thermal ALD of Rh on Rh(211) using sequential exposures to Rh(acac)(CO)2, O3 and H2, doses: 10 Pa for 2 s then 100 Pa for 10 s then 100 Pa for 10 s, with 5 s purges, acac: acetylacetonate; a mean-field microkinetic model on r2SCAN+rVV10//rev-vdW-DF2 (worse than guessing on published processes) (remark: this model missed its lab check; every site acts as a step edge in the model; the precursor already loosens a ligand as it lands; the model has no sink for the precursor's carbon, so any that stays limits growth; no sign that the precursor is stable; saturation is unsure, as dense layers rebuild the surface; the slab's lower magnetic state isn't used); atomic layer deposition window, upper temperature (scanned 50–400 °C) 400 °C
thermal atomic layer deposition of ruthenium from Ru(2,4-dimethylpentadienyl)2 and O2 on the Ru(0001) surface, doses: 10 Pa for 2 s then 100 Pa for 10 s, with 5 s purges, dmpd: 2,4-dimethylpentadienyl; a mean-field microkinetic model on rev-vdW-DF2 (worse than guessing on published processes) (remark: this model missed its lab check; the model has no sink for the precursor's carbon, so any that stays limits growth; no sign that the precursor is stable; rests on which adsorbates are assumed to crowd each other; the precursor may go on decomposing, so the real window may end far lower; the film may be impure); atomic layer deposition window, upper temperature (scanned 50–400 °C) 400 °C
thermal ALD of Ir on Ir(111) from IrCl(CO)3, then HI, then H2, doses: 10 Pa for 2 s then 100 Pa for 10 s then 100 Pa for 10 s, with 5 s purges; a mean-field microkinetic model on RPBE//rev-vdW-DF2 (worse than guessing on published processes) (remark: this model missed its lab check; the model has no sink for the precursor's carbon, so any that stays limits growth; no sign that the precursor is stable); atomic layer deposition window, upper temperature (scanned 50–400 °C) 225 °C
thermal atomic layer deposition of molybdenum on the Mo(321) surface using CpMo(CO)2NO followed by O2 and then H2, doses: 10 Pa for 2 s then 100 Pa for 10 s then 100 Pa for 10 s, with 5 s purges; a mean-field microkinetic model on optB88-vdW//rev-vdW-DF2 (worse than guessing on published processes) (remark: this model missed its lab check; every site acts as a step edge in the model; the model has no sink for the precursor's carbon, so any that stays limits growth; no sign that the precursor is stable; saturation is unsure, as dense layers rebuild the surface); atomic layer deposition window, upper temperature (scanned 50–400 °C) 400 °C
thermal ALD of NiSi2 on a silicon-terminated NiSi2(111) substrate with bis(cyclopentadienyl)nickel as the precursor followed by SiH3Cl as the co-reactant, doses: 10 Pa for 2 s then 100 Pa for 10 s, with 5 s purges; a mean-field microkinetic model on rev-vdW-DF2 (worse than guessing on published processes) (remark: this model missed its lab check; growth from the precursor alone may be false; the model has no sink for the precursor's carbon, so any that stays limits growth; no sign that the precursor is stable; some by-products' volatility is assumed; saturation is unsure, as dense layers rebuild the surface; the precursor may go on decomposing, so the real window may end far lower; the film may be impure; a dose's limit may be the assumed depth at some temperatures); atomic layer deposition window, upper temperature (scanned 50–400 °C) 400 °C
thermal ALD, film: IrAl, starting surface: IrAl(110), mixed Al/Ir termination, pulse sequence: Ir(CH2CHCH2)3, Al(CH3)2Cl, H2, doses: 10 Pa for 2 s then 100 Pa for 10 s then 100 Pa for 10 s, with 5 s purges; a mean-field microkinetic model on rev-vdW-DF2 (worse than guessing on published processes) (remark: this model missed its lab check; the model has no sink for the precursor's carbon, so any that stays limits growth; no sign that the precursor is stable; some by-products' volatility is assumed; the precursor may go on decomposing, so the real window may end far lower; the film may be impure; by-products leave only because the model's crowding weakens their binding); atomic layer deposition window, upper temperature (scanned 50–400 °C) 400 °C